amorphous InGaZnO4 of low density (5.53 g/cm³), In atom (bonded to 5 O; 3.95 Å from the defect) at an O vacancy (charge +2; the missing O was bonded to 1 In, 1 Ga and 1 Zn; nearest metals Ga at 1.8 Å, Zn at 1.8 Å, In at 2.2 Å, Zn at 2.8 Å and Zn at 3.3 Å) by HSE06 on r²SCAN geometries (remark: such values missed their lab check, which had only other elements; a learned potential made the glass; the sign means little, as η is near 1) -> ¹¹⁵In nuclear quadrupole coupling constant (C_Q) 283 MHz
amorphous SiO2 with 4.1 OH per nm², reaction OH* + BuNH2 → C4H10N* + H2O (BuNH2 = butylamine), 1.45 nm² cell, gas at 10 Pa by transition-state theory on optB88-vdW//r²SCAN+rVV10 (remark: r2SCAN+rVV10 missed its lab check on sticking probabilities; a lower path may exist; one patch of a glass that a learned potential made; the slab has a lower form) -> log10 of the net rate per site in s⁻¹ at 150 °C, ignoring competing reactions -8.2, log10 of the net rate per site in s⁻¹ at 250 °C, ignoring competing reactions -4.5, log10 of the net rate per site in s⁻¹ at 350 °C, ignoring competing reactions -3.8, log10 of the net rate per site in s⁻¹ at 450 °C, ignoring competing reactions -3.5